When a Cl atom (bonded to Al) of intact adsorbed AlCl3 on unpassivated silicon (100) in the p(2×2) tilted-dimer structure (coverage 0.85 per nm²) is calculated with r2SCAN ΔSCF on r2SCAN+rVV10 geometries (remark: not checked against measurements), the core-level Cl 2p3/2 binding-energy shift (relative to Cl bonded to Al in gaseous AlCl3) is -1.90 eV, the initial-state part of the Cl 2p3/2 shift (relative to Cl bonded to Al in gaseous AlCl3) is -0.27 eV and the final-state (screening) part of the Cl 2p3/2 shift (relative to Cl bonded to Al in gaseous AlCl3) is -1.63 eV.
We ran r2SCAN ΔSCF on r2SCAN+rVV10 geometries on a Cl atom (bonded to 2 Ru of the surface) of reacted MoO2Cl2 (split into ClMoO2 (on O and Ru) and Cl (on Ru)) on (2×2)-O_hcp/Ru(0001) at θ_O = 0.25 (coverage 0.99 per nm²) (remark: not checked against measurements; other products may be lower) and found that its core-level Cl 2p3/2 binding-energy shift (relative to Cl bonded to Mo in gaseous MoO2Cl2, after adding the adsorbate-free surface's work function) is -3.08 eV, its initial-state part of the Cl 2p3/2 shift (relative to Cl bonded to Mo in gaseous MoO2Cl2, after adding the adsorbate-free surface's work function) is -0.13 eV and its final-state (screening) part of the Cl 2p3/2 shift (relative to Cl bonded to Mo in gaseous MoO2Cl2, after adding the adsorbate-free surface's work function) is -2.95 eV.
When a Cl atom (bonded to Ta; accepting 2 H bonds from O; one of 5 alike) of intact adsorbed TaCl5 on hydroxylated α-Al2O3(0001) surface with 15.3 bridging OH groups per nm² (coverage 0.73 per nm²) is calculated with r2SCAN ΔSCF on r2SCAN+rVV10 geometries (remark: not checked against measurements; a bond of the surface opens), the core-level Cl 2p3/2 binding-energy shift (relative to Cl bonded to Ta in gaseous TaCl5, 2.32 Å from its heavy neighbour) is -2.30 eV, the initial-state part of the Cl 2p3/2 shift (relative to Cl bonded to Ta in gaseous TaCl5, 2.32 Å from its heavy neighbour) is -1.51 eV and the final-state (screening) part of the Cl 2p3/2 shift (relative to Cl bonded to Ta in gaseous TaCl5, 2.32 Å from its heavy neighbour) is -0.79 eV.
When a Cl atom (bonded to Ti of the surface) of the adsorbed product of the step MoCl5 → MoCl4* + Cl* on bare TiN(100) surface (coverage 0.86 per nm²) is calculated with r2SCAN ΔSCF on r2SCAN+rVV10 geometries (remark: not checked against measurements; the product may have lower forms), the core-level Cl 2p3/2 binding-energy shift (relative to Cl bonded to H in gaseous HCl, after adding the adsorbate-free surface's work function) is -6.82 eV, the initial-state part of the Cl 2p3/2 shift (relative to Cl bonded to H in gaseous HCl, after adding the adsorbate-free surface's work function) is -3.07 eV and the final-state (screening) part of the Cl 2p3/2 shift (relative to Cl bonded to H in gaseous HCl, after adding the adsorbate-free surface's work function) is -3.75 eV.
When a Cl atom (bonded to Si and Co of the surface) of reacted HfCl4 (split into Cl3Hf (on Co and Si) and Cl (on Co and Si)) on CoSi2(111) (bare, Si-Co-Si termination) (coverage 0.91 per nm²) is calculated with PBEsol ΔSCF on r2SCAN+rVV10 geometries (remark: not checked against measurements; other products may be lower), the core-level Cl 2p3/2 binding-energy shift (relative to Cl bonded to Hf in gaseous HfCl4, after adding the adsorbate-free surface's work function) is -2.02 eV.
We ran HSE06 ΔSCF on r2SCAN+rVV10 geometries on a Cl atom (bonded to Cl, and to O of the surface) of intact adsorbed Cl2 on bare amorphous InGaZnO4 (coverage 0.86 per nm²) (remark: not checked against measurements; one small patch, and a learned potential made the glass; partly dissociated, with a bond stretched by over 18%; at best metastable, as a reacted form is lower; less sure, as electrons probably drifted into a level that the hole pulls down) and found that its core-level Cl 2p3/2 binding-energy shift (relative to Cl bonded to Cl in gaseous Cl2) is -1.30 eV.
When a Cl atom (bonded to 3 W of the surface; one of 3 alike) of reacted MoCl5 (split into Cl2Mo (on W) and 3 × Cl (on W)) on clean W(110) (coverage 0.88 per nm²) is calculated with r2SCAN ΔSCF on r2SCAN+rVV10 geometries (remark: not checked against measurements; other products may be lower), the core-level Cl 2p3/2 binding-energy shift (relative to Cl bonded to H in gaseous HCl, after adding the adsorbate-free surface's work function) is -3.02 eV, the initial-state part of the Cl 2p3/2 shift (relative to Cl bonded to H in gaseous HCl, after adding the adsorbate-free surface's work function) is 1.38 eV and the final-state (screening) part of the Cl 2p3/2 shift (relative to Cl bonded to H in gaseous HCl, after adding the adsorbate-free surface's work function) is -4.40 eV.
When a Cl atom (bonded to 2 Al) of intact adsorbed Al2Cl6 on α-cristobalite SiO2 (101) with silanol number α_OH = 4.9 nm⁻² (single silanols) (coverage 0.61 per nm²) is calculated with PBEsol ΔSCF on r2SCAN+rVV10 geometries (remark: not checked against measurements; partly dissociated, with a bond stretched by over 18%; at best metastable, as a reacted form is lower), the core-level Cl 2p3/2 binding-energy shift (relative to Cl bonded to 2 Al in gaseous Al2Cl6) is -1.36 eV.
When a Cl atom (bonded to Mo, and to 2 Cu of the surface) of intact adsorbed MoO2Cl2 on clean Cu(111) (coverage 1.14 per nm²) is calculated with PBEsol ΔSCF on r2SCAN+rVV10 geometries (remark: not checked against measurements; partly dissociated, with a bond stretched by over 18%; at best metastable, as a reacted form is lower), the core-level Cl 2p3/2 binding-energy shift (relative to Cl bonded to Mo in gaseous MoO2Cl2, after adding the adsorbate-free surface's work function) is -3.39 eV.
When a Cl atom (in Cl3Hf; bonded to Hf; one of 2 alike) of the adsorbed product of the step HfCl4 → HfCl3* + Cl* on bare Pt(111) (coverage 0.94 per nm²) is calculated with PBEsol ΔSCF on r2SCAN+rVV10 geometries (remark: not checked against measurements; the program warned about the relaxation's electronic state; the product may have lower forms), the core-level Cl 2p3/2 binding-energy shift (relative to Cl bonded to Hf in gaseous HfCl4, after adding the adsorbate-free surface's work function) is -2.31 eV.
We ran PBEsol ΔSCF on r2SCAN+rVV10 geometries on a Cl atom (bonded to Hf, and to Al of the surface; one of 2 alike) of intact adsorbed HfCl4 on clean Al(111) (coverage 0.91 per nm²) (remark: not checked against measurements) and found that its core-level Cl 2p3/2 binding-energy shift (relative to Cl bonded to Hf in gaseous HfCl4, after adding the adsorbate-free surface's work function) is -2.98 eV.
When a Cl atom (in Cl2Si; bonded to Si, and to Co of the surface) of reacted SiHCl3 (split into Cl2Si (on Co), H (on Co) and Cl (on Co)) on clean Co(0001) (coverage 1.19 per nm²) is calculated with PBEsol ΔSCF on r2SCAN+rVV10 geometries (remark: not checked against measurements; other products may be lower), the core-level Cl 2p3/2 binding-energy shift (relative to Cl bonded to Si in gaseous SiHCl3, after adding the adsorbate-free surface's work function) is -2.68 eV.